Computed values

HSE06 gives the complex formed by Al on the Mg site and Ti on the Mg site in periclase (magnesium oxide) (charge 0, spin 3/2, about C2v symmetry, nucleus: O with 6 Mg at 2.09 to 2.11 Å, 3.63 Å from the atom with the most spin, mean of 4 alike) an isotropic ¹⁷O hyperfine coupling a of -3.91 MHz, an axial ¹⁷O hyperfine coupling b (A∥ = a + 2b) of -0.31 MHz, a quadrupole coupling eQVzz/h of ¹⁷O of -0.32 MHz, a field-gradient asymmetry η of 0.42, a net spin on the atom (in its Voronoi cell) of 0.007 electrons and a net s spin on the atom (in its PAW sphere) of 0.001 electrons.
HSE06 on r²SCAN+rVV10 geometries predicts that a t-Hf<sub>0.5</sub>Zr<sub>0.5</sub>O<sub>2</sub> (101) slab in vacuum (P42/nmc, 3 cation layers) (indices based on a 3.6 × 3.6 × 5.2 Å unit cell, alternating Hf/Zr layers, 4 substitution(s) of 2 F for one O per 45 Å² on each side) (remark: not checked against measurements; the bare film is only metastable; it may have no barrier to the lower form; only metastable) has an energy change from the bare film (per O replaced by 2 F, taking up HF and giving off H2O, negative if favorable) of -1.253 eV and a change in ionisation energy from the bare film (from the bulk band edge, mean of both faces) of 3.03 eV.
binary-encounter-Bethe (BEB) theory on G0W0 levels//ωB97X-D3(BJ) gives gaseous TiEt4 (name: tetraethyltitanium) (remark: not checked against measurements) a total electron-impact ionization cross section at 10 eV of 0.557 Å², a total electron-impact ionization cross section at 12 eV of 1.70 Å², a total electron-impact ionization cross section at 15 eV of 4.97 Å², a total electron-impact ionization cross section at 20 eV of 11.9 Å², a total electron-impact ionization cross section at 30 eV of 21.6 Å² and a total electron-impact ionization cross section at 50 eV of 28.8 Å².
transition-state theory on ωB97M-V//r²SCAN+rVV10 predicts that the reaction O-H* + GaMe3 → O-GaMe2* + CH4 (first ligand exchange) on hydroxylated bixbyite In2O3(111), with 3.4 bridging OH per nm² (1.78 nm² cell) (remark: r2SCAN+rVV10 missed its lab check on barriers; a higher saddle may lie on the way) has a log10 of the rate constant of crossing the barrier in s⁻¹ (from the adsorbed state, 100 °C) of -1.6, a log10 of the rate constant of crossing the barrier in s⁻¹ (from the adsorbed state, 200 °C) of 1.5, a log10 of the rate constant of crossing the barrier in s⁻¹ (from the adsorbed state, 300 °C) of 3.5 and a log10 of the rate constant of crossing the barrier in s⁻¹ (from the adsorbed state, 400 °C) of 4.9.
HSE06 predicts that the complex formed by Fe on the Ga site and Li on the Ga site in β-gallium(III) oxide in C2/m (charge 0, spin 5/2, on the Ga site with 4 O at a mean 1.84 Å and the Ga site with 6 O at a mean 2.00 Å, about C1 symmetry, nucleus: Ga with 6 O at 1.93 to 2.07 Å, 4.68 Å from the atom with the most spin) (remark: the isotropic part lacks core polarization) has an isotropic ⁶⁹Ga hyperfine coupling a of -13.3 MHz and an axial ⁶⁹Ga hyperfine coupling b (A∥ = a + 2b) of -0.23 MHz.
B3LYP-D4/C-PCM with no outer waters predicts that the neutral complex [Pb(C<sub>2</sub>H<sub>4</sub>NO<sub>2</sub>)(OH)(H<sub>2</sub>O)] in water (distorted seesaw, singlet, ligand bound by 1 amine N and 1 carboxyl O; ligand, in any protonation state: glycinate) has a highest harmonic wavenumber of 3836 cm-1.
HSE06 on r²SCAN geometries gives a Ga atom (neighbours O at 1.81, 1.82 and 1.85 Å; H at 1.65 Å; nearest metal In at 3.21 Å; 1.65 Å from the defect) at an O vacancy holding one H (charge +1; as H on metal; the missing O was bonded to 2 In and 1 Ga; nearest metals Ga at 1.9 Å, In at 2.1 Å, In at 2.7 Å, In at 3.3 Å and In at 3.5 Å) in amorphous InGaO_x (In/Ga = 2/1) (remark: such values missed their lab check; a learned potential made the glass) a quadrupole coupling C_Q of ⁷¹Ga of 9.8 MHz and a field-gradient asymmetry η of 0.46.
r2SCAN predicts that (100) cleavage of titanium monosilicide in Pnma (isotypic with FeB, axes ordered b < c < a, fracture between layers 0.96 Å apart, Ti exposed on both fracture faces) (remark: not checked against measurements; r2SCAN probably overstates the clean faces' magnetism) has a relaxed work of separation (both faces together, in the 1×1 cell) of 4.96 J/m², a rigid work of separation (both faces together, unrelaxed) of 5.43 J/m², a peak traction (in rigid separation) of 31.2 GPa, an opening at the peak traction of 0.66 Å and a rigid work of separation per broken bond of 1.02 eV.
r²SCAN+rVV10 gives polar orthorhombic (Pca21) HfO<sub>2</sub> with Y on 6.25% of the cation sites and W on 3.12% of the cation sites (zero stress, single Hf<sub>29</sub>Y<sub>2</sub>WO<sub>64</sub> SQS, homogeneous polarization switching via the tetragonal phase) a mean travel of the anions relative to the cations of 0.567 Å and an effective charge of an anion over its travel of -1.95 e.
r²SCAN ΔSCF on r²SCAN+rVV10 geometries predicts that a surface O atom (bonded to H and Si, and to Co of the adsorbate; level with the adsorbate-free surface's top heavy atom) beside the adsorbed product of the step O-Co(C5H5)* + HCOOH → O-Co(O2CH)* + CpH (earlier: CoCp2 binds at O-H and loses Cp as CpH) on α-cristobalite SiO<sub>2</sub>(101) surface with 4.9 single silanol groups per nm² (surface concentration Γ = 0.61 nm⁻²) (remark: its lab check passed, but had no case like this; the product may have lower forms) has a core-level O 1s binding energy (from the vacuum level of the adsorbate-free surface, calibrated to one measured line) of 539.62 eV, a core-level O 1s binding-energy shift (relative to the substrate's own line) of 1.64 eV, an initial-state part of the O 1s shift (relative to the substrate's own line) of 1.42 eV and a final-state (screening) part of the O 1s shift (relative to the substrate's own line) of 0.22 eV.
HISS predicts that O interstitial close to the Si(001)/HfSiO<sub>4</sub> interface (HfSiO<sub>4</sub> on the lower Si(001) face, interface 2, 0.5 Å into the Si, bonded to 3 Si for q = +2, to 2 Si for q = -2) (remark: one site in one model; one charge is only metastable; not converged with the cell's size; its depth differs with its charge; the same calculation in HSE06 missed its lab check) has a transition level above valence band of Si (+2/0) of -1.11 eV and a transition level above valence band of Si (+1/0) of -2.52 eV.
binary-encounter-Bethe (BEB) theory on G0W0 levels//ωB97X-D3(BJ) predicts that gaseous Mo(CO)5(thf) (name: pentacarbonyl(tetrahydrofuran)molybdenum) (remark: not checked against measurements) has a total electron-impact ionization cross section at 50 eV of 31.2 Å², a total electron-impact ionization cross section at 70 eV of 33.9 Å², a total electron-impact ionization cross section at 100 eV of 33.8 Å², a total electron-impact ionization cross section at 200 eV of 27.9 Å², a total electron-impact ionization cross section at 500 eV of 16.9 Å² and a total electron-impact ionization cross section at 1000 eV of 10.4 Å².
DD-r²SCAN gives As on the Se site in zinc-blende ZnSe in F-43m (spin-polarized, total moment 1 μB at charge state 0 and 0 μB at charge state -1) (remark: such values missed their lab check) a vertical emission energy if radiative (electron capture at charge 0) of 1.60 eV, a vertical photoionization energy (electron release from charge -1) of 2.40 eV, a vertical emission energy if radiative (hole capture at charge -1) of 0.41 eV and a vertical photoionization energy (hole release from charge 0) of 1.20 eV.
r²SCAN + transition-state theory predicts that H interstitial in amorphous In-Si-O (In:Si = 14:1) (152-atom cell, configuration 5) (remark: a learned potential made the glass; the activation energy is too high, to judge by measurements on In-Ga-Zn oxides) has an activation energy of the defect's diffusivity (charge +1, 100 to 400 °C) of 1.31 eV and a log10 of the diffusivity's Arrhenius prefactor in cm²/s (charge +1, 100 to 400 °C) of -1.8.
PBEsol on HSE06 geometries predicts that the complex formed by Al on the Hf site and the H interstitial in polar orthorhombic hafnia in Pca2<sub>1</sub> (charge -1, spin 1/2, about C1 symmetry, nucleus: O with 1 H at 0.98 Å, 1 Al at 1.95 Å and 2 Hf at 2.37 to 2.40 Å, 2.37 Å from the atom with the most spin) (remark: this charge is never the stable one; the electron may be partly the host's own) has an isotropic ¹⁷O hyperfine coupling a of -36.1 MHz, an axial ¹⁷O hyperfine coupling b (A∥ = a + 2b) of -0.97 MHz, a quadrupole coupling eQVzz/h of ¹⁷O of -4.42 MHz and a net spin on the atom (in its Voronoi cell) of 0.050 electrons.
r²SCAN+rVV10 predicts that the band of the bend of OH bonded to two Zr (the highest in wavenumber of 3 such; 3 modes per cell) at the reacting site before the step O-H* + MoO2Cl2 → O-MoO2Cl* + HCl on hydroxylated (001) surface of monoclinic ZrO<sub>2</sub> with 7.5 bridging OH groups per nm² (simulation cell of 1.1 nm²) (remark: such values missed their lab check in r2SCAN+rVV10) has a harmonic wavenumber (intensity-weighted mean) of 1032 cm-1 and a harmonic wavenumber with D in place of H of 749 cm-1.